Task: estimate the r2SCAN result for ZnO (wurtzite), Ca content 4.17% of cation sites (cell and ions relaxed to zero stress, single Zn46Ca2O48 SQS cell) (remark: not checked against measurements).
Answer: ε11^S (static, ⊥ c) 8.71 and κ33 (static, fixed strain) 9.65

Q: What does ωB97M-V/SMD//B3LYP-D4 give for the third transition state in the aqueous cleavage of the Si-N bond of Si(NH2)3-N(SiH3)2 (a cluster model of silicon nitride) by H2SO4 (3 further explicit waters, etchant at 1 mol/L, its parts already together, associative path; at this point: H transfer)?
A: The Wiberg bond index of the Si–N bond to the leaving group is 0.71, the partial charge on the central Si from IAO population analysis is 1.75 e and the IAO atomic charge on the departing N atom is -1.34 e.

Task: estimate the LAK on r2SCAN geometries result for an In atom (bonded to 6 O; 2.76 Å from the defect) at interstitial H (charge -1; as a hydroxyl; nearest metals Zn at 2.4 Å, Zn at 2.6 Å, Ga at 2.7 Å, In at 2.8 Å and In at 2.8 Å) in amorphous In-Ga-Zn oxide (In:Ga:Zn = 4:2:3) (remark: such values missed their lab check, which had only other elements; a learned potential made the glass; metals trap two of the electrons, and in HSE06 such forms are almost never as stable as charge +1).
Answer: ¹¹⁵In quadrupole coupling C_Q (eQV_zz/h) -97 MHz

Q: What does scalar-relativistic PBE0 give for an isolated pair of neutral F and K atoms (lowest electronic state found, spin-unrestricted) (remark: unlike r2SCAN's)?
A: The difference between the numbers of majority- and minority-spin electrons at 0.125 Å is 2, the difference between the numbers of majority- and minority-spin electrons at 0.15 Å is 2, the difference between the numbers of majority- and minority-spin electrons at 0.2 Å is 2, the difference between the numbers of majority- and minority-spin electrons at 0.25 Å is 2, the difference between the numbers of majority- and minority-spin electrons at 0.3 Å is 2 and the difference between the numbers of majority- and minority-spin electrons at 0.35 Å is 2.

Q: What does r2SCAN+rVV10 give for SiH2(NHtBu)2 adsorbed on Si(100)-(2×1), with one Cl on each dimer atom (associative (non-dissociative) adsorption at 0.42 nm⁻²) (remark: not checked against measurements)?
A: The adsorption energy (negative if bound) is -0.49 eV.

Q: What does r2SCAN give for a vacancy of Ge next to interstitial O in diamond-cubic Ge (Fd-3m) (in its lowest form at each charge)?
A: The minimum principal component of the elastic dipole tensor, charge state -2, Fermi level at the valence band maximum (positive for expansion) is -13.2 eV, the second-largest principal value of the elastic dipole tensor Pij at q = -2 with the Fermi level at the valence band edge (positive sign for expansion) is 0.4 eV and the largest principal value of the elastic dipole tensor in charge state -2 with the Fermi level at the VBM (positive for lattice expansion) is 2.3 eV.

Task: estimate the PBE0-D3(BJ)//ωB97X-D3(BJ) result for the polar dissociation of an isolated SiH3(SH) molecule to SiH3⁺ and SH⁻ by electron impact (remark: not checked against measurements).
Answer: thermochemical threshold at 0 K 9.67 eV

Q: What does LDA give for Hf0.5Zr0.5O2, tetragonal, S.G. P42/nmc, cation sites 6.25% La and 6.25% P (cell and ions relaxed to zero stress, single Hf14Zr14La2P2O64 SQS cell) (remark: the same calculation in r2SCAN+rVV10 missed its lab check; the tetragonal cell is distorted, and is tetragonal only on average; the cell is held, and may deform if free)?
A: The orientationally averaged static dielectric constant, clamped cell is 41.1, the minimum principal value of the static relative permittivity tensor at fixed strain is 27.2, the intermediate principal value of the clamped static dielectric tensor is 42.1 and the largest principal static dielectric constant at fixed strain is 53.9.

Q: What does r2SCAN+rVV10 give for Ti_i in molybdenite (molybdenum disulphide) (P63/mmc) (remark: this charge state isn't settled)?
A: The nearest-neighbor Ti-S distance (charge state 0) is 2.33 angstrom.

Task: estimate the optB86b-vdW on r2SCAN geometries result for Ru migration by the interstitial mechanism in Nb (Im-3m) (remark: not checked against measurements; activation energies built on it missed their lab check).
Answer: 3D migration barrier 0.10 eV

Task: estimate the r2SCAN result for a Mo vacancy in a stack of amorphous Al2O3 between Mo(110) electrodes (at a depth of 4.4 Å into the electrode from interface 1, bonded to 14 Mo, 8.9×10¹³ cm⁻²) (remark: one site in one model; not checked against measurements).
Answer: formation energy at the electrode's Fermi level (against bcc Mo) 3.17 eV

Task: estimate the LDA result for 5-layer WSe2 with AbA BaB AbA BaB AbA stacking (stacking listed bottom to top, anions in uppercase) (remark: not checked against measurements).
Answer: in-plane lattice parameter a constrained to the monolayer value 3.252 angstrom, potential step ΔV (upper minus lower vacuum) 0.0 mV and P_2D (out of plane, positive upward) 0.000 pC/m

Q: What does transition-state theory on optB88-vdW//r2SCAN+rVV10 give for the reaction O-H* + HfCl4 → O-HfCl3* + HCl at a full inhibitor layer of butylamine (bound by BuNH2 + OH* → C4H10N* + H2O; 4.2 per nm²) on a-HfO2 slab with 6.7 surface OH per nm² (1.19 nm² surface unit cell, gas-phase pressure of 10 Pa) (remark: not checked against measurements; from a constrained structure, not a true saddle; one patch of a glass that a learned potential made; the top may be a constrained point on the way into the layer; with estimated vibrations)?
A: The log10 of the net rate per site in s⁻¹ at 150 °C, ignoring competing reactions is 1.1, the log10 of the net rate per site in s⁻¹ at 250 °C, ignoring competing reactions is 0.6 and the log10 of the net rate per site in s⁻¹ at 350 °C, ignoring competing reactions is 0.3.

Task: estimate the RPBE-D3//r2SCAN+rVV10 result for HNEt2 adsorbed on bare anatase TiO2(101) (coverage 0.86 per nm², intact).
Answer: adsorption energy (negative if bound) -1.42 eV

Task: estimate the transition-state theory on optB88-vdW//r2SCAN+rVV10 result for the reaction [C5H7O2]* + Ru(EtCp)(dmpd) → dmpd* + [C5H7O2]Ru(EtCp) (Ru(EtCp)(dmpd) = (2,4-dimethylpentadienyl)(ethylcyclopentadienyl)ruthenium) at a full inhibitor layer of acetylacetone (enol) (bound by Hacac + NH2* → C5H7O2* + NH3; 3.4 per nm²) on non-crystalline Si3N4 with 4.3 surface NH2 and 4.3 surface NH per square nanometer (1.16 nm² surface unit cell, gas-phase pressure of 10 Pa) (remark: not checked against measurements; a structure isn't fully relaxed; from a constrained structure, not a true saddle; its edge-sharing tetrahedra may be unusually reactive; one patch of a glass that a learned potential made; the final products' energy is unknown; the slab has a lower form; with estimated vibrations).
Answer: log10 of the net rate per site in s⁻¹ at 150 °C, ignoring competing reactions -86.8, log10 of the net rate per site in s⁻¹ at 250 °C, ignoring competing reactions -70.4 and log10 of the net rate per site in s⁻¹ at 350 °C, ignoring competing reactions -59.2

Task: estimate the r2SCAN+rVV10 result for one H2O molecule in porous OSG (SiCOH) with CH3/Si = 2/3 (Si27C18O45H54 cell) (transition state at a single cell's bottleneck: centre to nearest atom of the empty glass 2.9 Å, shortest guest–glass separation H···O 2.08 Å) (remark: the glass is a bond-switching model; a lower path may be missing).
Answer: ω_harm of the guest (7th highest mode, fixed host) 120 cm-1

Q: What does ωB97X-D3(BJ) give for gaseous Sn(NEtMe)2⁻ (doublet, anion of: bis(ethylmethylamido)tin)?
A: The distance from central Sn to ligand N is 2.127 angstrom and the N–Sn–N angle is 91 °.

Q: What does rev-vdW-DF2 with spin-orbit coupling give for an untwisted (0°) bilayer of HfS2 atop GaS with the bottom-to-top stacking sequence AbbA BcA (stacking listed bottom to top, anions in uppercase, layers strained to a common in-plane lattice constant) (remark: not checked against measurements)?
A: The VB maximum position w.r.t. the vacuum above the slab (at 0.20 of the Γ→K segment) is -6.332 eV, the contribution of layer 1 from the bottom to the valence band maximum is 83 %, the contribution of layer 2 from the bottom to the valence band maximum is 17 %, the vacuum-aligned CBM at M (top-side vacuum reference) is -5.372 eV, the layer 1 character of the conduction-band minimum (bottom layer = 1) is 1 % and the layer 2 character of the conduction-band minimum (bottom layer = 1) is 99 %.

Q: What does r2SCAN give for YAuSi (P63/mmc) (r2SCAN structure)?
A: The ballistic-limit conductance per cross-sectional area, current crossing the (0001) plane is 0.383 ×10¹⁵ S/m², the ballistic-limit conductance per cross-sectional area, current crossing the (10-10) plane is 0.353 ×10¹⁵ S/m², the ballistic-limit conductance per cross-sectional area, current crossing the (11-20) plane is 0.347 ×10¹⁵ S/m² and the ballistic-limit conductance per cross-sectional area, current crossing the (10-11) plane is 0.362 ×10¹⁵ S/m².

Q: What does PBEsol give for wz-AlN:Mg,Ti with 8.33% Mg and 8.33% Ti as percentages of all cation sites ((0001) film, εxx = εyy = -2%, single SQS cell (Al40Mg4Ti4N48)) (remark: not checked against measurements)?
A: The a lattice parameter is 3.093 angstrom and the unit-cell dimension along the c axis is 5.058 angstrom.

Q: What does HSE06 give for Pca2₁ HfO2 with 3.12% Sn on the cation sites (stress-free, one Hf31SnO64 SQS, monodomain, 1 = long axis, 3 = polarization direction with fluorite as the nonpolar reference) (remark: not checked against measurements)?
A: The piezoelectric strain constant d33 is -2.1 pm/V, the piezoelectric strain constant d31 is -5.4 pm/V, the piezoelectric strain constant d32 is -1.3 pm/V, the piezoelectric strain constant d15 is -4.5 pm/V, the piezoelectric strain constant d24 is 4.9 pm/V and the effective thin-film piezoelectric constant d33,f, clamped in plane, along c is -3.70 pm/V.

Q: What does rev-vdW-DF2 give for the reaction SiBr3I* → SiBr2I* + Br* on Si-terminated Mo3Si(110) (remark: not checked against measurements)?
A: The reaction energy with each species adsorbed separately is -1.65 eV.

Q: What does r2SCAN give for an O-vacancy defect with H and F added, near the a-Al2O3/a-InGaZnO4 heterointerface (0.2 Å from interface 1 on the amorphous InGaZnO4 side) (remark: one site in one model; a lower structure may be missing; not checked against measurements)?
A: The binding energy (positive if bound) relative to a free H atom and a free F atom (charge +2 before and after) is 8.26 eV, the binding energy (positive if bound) relative to a free H atom and a free F atom (Fermi level at the VBM of amorphous InGaZnO4) is 8.26 eV, the binding energy (positive if bound) relative to a free H atom and a free F atom (Fermi level at mid-gap of amorphous InGaZnO4) is 8.26 eV and the binding energy (positive if bound) relative to a free H atom and a free F atom (Fermi level at the CBM of amorphous InGaZnO4) is 8.26 eV.

Q: What does a mean-field microkinetic model on rev-vdW-DF2 (worse than guessing on published processes) give for thermal ALD of RuSi on Ru/Si-terminated CsCl-type RuSi(110) from Ru(Me-amd)2(CO)2, then SiH2Cl2 (doses: 10 Pa for 2 s then 100 Pa for 10 s, with 5 s purges, Me-amd: N,N'-dimethylacetamidinate) (remark: this model missed its lab check; growth from the precursor alone may be false; the model has no sink for the precursor's carbon, so any that stays limits growth; some by-products' volatility is assumed; saturation is unsure, as dense layers rebuild the surface; no growth of RuSi, with solid Si3N4 favoured; that may be false, as this functional puts deposition too far uphill)?
A: The net Ru growth per cycle at 200 °C is 0.00 atoms/nm² and the net Si growth per cycle at 200 °C is 0.00 atoms/nm².